When Ru(acac)2 adsorbed on Ru(10-11) (acac: acetylacetonate) is calculated with rev-vdW-DF2, the total net Bader charge summed over the adsorbate atoms is -1.18 e, the adsorbate-induced work function change, one adsorbate per 1.59 nm² is -0.88 eV and the harmonic ν_max of the adsorbate is 3054 cm⁻¹. We ran rev-vdW-DF2 on NH3 adsorbed on Mo(110) with a precoverage of 2.7 N(CH3)2 nm⁻² (A = 1.12 nm²) and found that its total net Bader charge summed over the adsorbate atoms is 0.03 e, its adsorbate-induced work function change is -0.36 eV and its harmonic ν_max of the adsorbate is 3428 cm⁻¹. When N-precovered Rh(111) (4.0 N per nm²) with adsorbed CH (A = 1.01 nm²) is calculated with rev-vdW-DF2, the total net Bader charge summed over the adsorbate atoms is -0.24 e, the adsorbate-induced work function change is -0.18 eV and the harmonic ν_max of the adsorbate is 2992 cm⁻¹. We ran r2SCAN+rVV10 on AlHMe2 adsorbed on fluorinated monoclinic HfO2(-111), with 18.3 F per nm² (molecular adsorption, coverage 0.76 nm⁻²) (remark: the surface is metastable, as it has a lower form; at best metastable, as a reacted form is lower in r2SCAN+rVV10; a bond of the surface opens) and found that its q_ads (Bader, net) is 0.24 e and its ΔE_vac on adsorption is -0.09 eV. When SiHI on Ni/Si-terminated NiSi(111) is calculated with rev-vdW-DF2, the total net Bader charge summed over the adsorbate atoms is -0.07 e, the adsorbate-induced work function change, one adsorbate per 1.16 nm² is 0.04 eV and the harmonic ν_max of the adsorbate is 2100 cm⁻¹. We ran r2SCAN+rVV10 on CO adsorbed on α-cristobalite SiO2(101) with 2.4 OSiMe3 and 2.4 OH per nm² (coverage 0.61 per nm², intact) (remark: one of several forms of this termination) and found that its q_ads (Bader, net) is 0.01 e and its ΔE_vac on adsorption is -0.04 eV. When O-precovered Ir(111) (5.8 O per nm²) with adsorbed CCHCHCHCHC (A = 1.03 nm²) is calculated with rev-vdW-DF2, the total net Bader charge summed over the adsorbate atoms is -0.42 e, the adsorbate-induced work function change is -0.99 eV and the harmonic ν_max of the adsorbate is 3075 cm⁻¹. When Pt(CH3C(O)CHC(CH2)O) adsorbed on Si-terminated PtSi(011) (axes b < a < c) is calculated with rev-vdW-DF2, the total net Bader charge summed over the adsorbate atoms is -2.00 e, the adsorbate-induced work function change, one adsorbate per 1.58 nm² is -0.47 eV and the harmonic ν_max of the adsorbate is 3089 cm⁻¹.